First-principles data

In-Ga-Zn oxide (amorphous, 5:1:6 metal atomic ratio), 6 Ga atoms, defect-free, quenched sample 2; r2SCAN (remark: not checked against measurements; a learned potential made the glass); initial-state Ga 1s XPS shift (std. dev. over atoms) 0.16 eV; minimum initial-state Ga 1s binding energy shift relative to the mean -0.17 eV; maximum initial-state Ga 1s binding-energy shift relative to the mean over these atoms 0.29 eV